Crystal & Symmetry & Case & Functional & Remark & Isotropic hyperfine coupling constant a$_{iso}$ for ¹¹⁵In [MHz] & ¹¹⁵In anisotropic HF coupling A$_{aniso}$ (A∥ = A$_{iso}$ + 2A_aniso) [MHz] \\
\hline
InGaZnO$_4$ & P2/m, no. 10 & O self-interstitial, Ga and Zn ordered in rows, charge +1, spin 1/2, about Cs symmetry, nucleus: In with 6 O at 2.16 to 2.24 Å, 4.64 Å from the atom with the most spin & DD-PBE0 on HSE06 geometries & the state is in doubt; the isotropic part lacks core polarization & -9.91 & 0.20 \\